Calculated properties

Q: What does r²SCAN+rVV10 give for a film of RbTbS2(10-14) [R-3m] on InP(110) [F-43m]?
A: The work of interfacial separation is 0.627 J/m2, the shortest interatomic distance across the interface is 2.63 Å and the interface dipole potential is -1.35 eV.

Q: What does r²SCAN+rVV10 with HSE06 band edges give for the WTeS/PtSe2 vdW heterojunction (remark: this method failed a lab check: barrier for holes)?
A: The VBO (bottom layer relative to the top layer) is 0.170 eV.

Task: estimate the r²SCAN+rVV10 with HSE06 band edges result for Pm-3m MgPd(100) on I4/mcm Ba3SiO5(001) (remark: this method failed a lab check: a barrier's change between two metals on one substrate).
Answer: Ec − EF at the interface 3.34 eV and EF − Ev at the interface 1.60 eV

Task: estimate the r²SCAN+rVV10 result for Fm-3m NbN(100) on P3121 B2O3(01-11).
Answer: shortest interatomic distance across the interface 2.06 Å and interface dipole potential -0.682 eV

Task: estimate the r²SCAN+rVV10 result for a film of SrSn(010) [Cmcm] on Hf3AlN(010) [Cmcm].
Answer: work of interfacial separation 1.86 J/m2, shortest interatomic distance across the interface 3.03 Å and contact potential -2.31 eV

Task: estimate the r²SCAN+rVV10 result for a film of BiOCl(001) [P4/nmm] on Ge(110) [Fd-3m], fit 2.
Answer: work of interfacial separation 0.256 J/m2, shortest interatomic distance across the interface 3.21 Å and interface dipole potential 0.174 eV

Task: estimate the r²SCAN+rVV10 result for a film of Pd(111) on Sc2O3(110).
Answer: interfacial spacing d 1.96 Å

Task: estimate the r²SCAN+rVV10 with HSE06 band edges result for the BN(0001) [P63/mmc]/ZnPtF6(12-32) [R-3] interface.
Answer: VBO (film relative to the substrate) 3.34 eV and CBO (film relative to the substrate) 4.59 eV

Task: estimate the HSE06 with r²SCAN's spin-orbit shift result for the CaI2/PtSe2 vdW heterojunction.
Answer: computed Eg(bottom layer) 1.74 eV and computed Eg(top layer) 4.65 eV

Task: estimate the r²SCAN result for Aurivillius-phase BaBi2Ta2O9 (space group I4/mmm).
Answer: E_f -2.6 eV per atom

Task: estimate the r²SCAN+rVV10 with HSE06 band edges result for BiOCl on WSTe (remark: unreliable, as it has next to no gap).
Answer: CBO (top layer relative to the bottom layer) -1.60 eV

Task: estimate the r²SCAN+rVV10 result for a film of PdAs2(100) [Pa-3] on NaBr(100) [Fm-3m] (remark: this method failed a lab check: work of separation).
Answer: work of interfacial separation 0.347 J/m2

Q: What does r²SCAN+rVV10 with HSE06 band edges give for the SnSe2(0001) [P-3m1]/Ge(111) [Fd-3m] interface?
A: The VBO (film relative to the substrate) is -0.628 eV and the CBO (film relative to the substrate) is -0.0299 eV.

Task: estimate the r²SCAN+rVV10 result for a film of ZnRh2O4(100) [Fd-3m] on LaP(100) [Fm-3m].
Answer: work of interfacial separation 2.78 J/m2, shortest interatomic distance across the interface 2.26 Å and interface dipole potential 1.76 eV

Q: What does r²SCAN+rVV10 give for a film of TaN(10-10) [P-6m2] on CaZrO3(010) [Pnma]?
A: The shortest interatomic distance across the interface is 2.23 Å and the interface dipole potential is 1.60 eV.

Task: estimate the r²SCAN+rVV10 result for Fm-3m Au(100) on Fm-3m SnF3(100).
Answer: shortest interatomic distance across the interface 2.55 Å and interface dipole potential -0.278 eV